{"compound": "magnesium orthosilicate", "space_group": "Cmc2_1", "system": "Cu atom occupying a Mg lattice site (CuMg) (4-fold site), 1 of 20 replaced", "method": "GGA-PBEsol", "net magnetic moment of the simulation cell (spin only) [μB]": 1, "maximum local spin moment [μB]": 0.589}
{"compound": "reidite (zirconium orthosilicate)", "system": "Sb atom occupying a Zr lattice site (SbZr), 1 of 4 replaced", "method": "GGA-PBEsol", "remark": "doubtful", "net magnetic moment of the simulation cell (spin only) [μB]": 0.136, "maximum local spin moment [μB]": 0.032}
{"compound": "Ba2SrCl6", "space_group": "P-62m", "system": "S atom occupying a Cl lattice site (SCl) (12-fold site), with 2.78% sulfur", "method": "r²SCAN", "net magnetic moment of the simulation cell (spin only) [μB]": 1, "maximum local spin moment [μB]": 0.773}
{"compound": "MnBi2S4", "space_group": "I4_1/amd", "system": "Cr atom occupying a Mn lattice site (CrMn), 1 of 4 replaced", "method": "GGA-PBEsol", "net magnetic moment of the simulation cell (spin only) [μB]": 1, "maximum local spin moment [μB]": 3.936}
{"compound": "In3Ga2Al2P7", "space_group": "R3m", "system": "neutral P vacancy (site 5 of 7), 42-atom cell", "method": "GGA-PBEsol", "remark": "doubtful", "net magnetic moment of the simulation cell (spin only) [μB]": 0.333, "maximum local spin moment [μB]": 0.033}
{"compound": "TiBiSe2", "space_group": "P-6m2", "system": "neutral Ti antisite on the Bi site (TiBi), 36 atoms per supercell", "method": "GGA-PBEsol", "remark": "doubtful", "net magnetic moment of the simulation cell (spin only) [μB]": 4.097}
{"compound": "Ba2F2BrI", "space_group": "P4mm", "system": "S atom occupying a Br lattice site (SBr), 1 of 4 replaced", "method": "PBEsol+D3(BJ)", "net magnetic moment of the simulation cell (spin only) [μB]": 1, "maximum local spin moment [μB]": 0.863}
{"compound": "fergusonite YNbO4", "space_group": "C2/c", "system": "Br substituting for O (4-fold site), 1 in 16", "method": "PBEsol+SOC", "net magnetic moment of the simulation cell (spin only) [μB]": 0.997, "maximum local spin moment [μB]": 0.522, "largest single-atom μ_orb (magnitude) [μB]": 0.037}
{"compound": "Rb2MnHgCl6", "space_group": "I4/mmm", "system": "S atom occupying a Cl lattice site (SCl), 1 of 18 replaced", "method": "r²SCAN", "remark": "not the ground state", "net magnetic moment of the simulation cell (spin only) [μB]": 14, "maximum local spin moment [μB]": 4.322}
{"compound": "In3GaAl3P7", "space_group": "Cm", "system": "neutral vacancy on the P sublattice (VP) (site 7 of 7), 42 atoms per supercell", "method": "r²SCAN", "remark": "doubtful: the moment doesn't fit the electron count, so bands are partly filled on this k-mesh", "net magnetic moment of the simulation cell (spin only) [μB]": 0.875, "maximum local spin moment [μB]": 0.068}
{"compound": "CaV2O5", "space_group": "Pmmn", "system": "Nb atom occupying a vanadium lattice site (Nb_V), with 25% niobium", "method": "PBEsol+SOC", "remark": "not the ground state; doubtful: the moment doesn't fit the electron count, so bands are partly filled on this k-mesh", "net magnetic moment of the simulation cell (spin only) [μB]": 3.25, "maximum local spin moment [μB]": 1.149, "largest single-atom μ_orb (magnitude) [μB]": 0.021}
{"compound": "chalcopyrite copper gallium selenide", "space_group": "I-42d", "system": "vanadium atom occupying a Ga lattice site, 1 of 8 replaced", "method": "GGA-PBEsol", "net magnetic moment of the simulation cell (spin only) [μB]": 2, "maximum local spin moment [μB]": 1.853}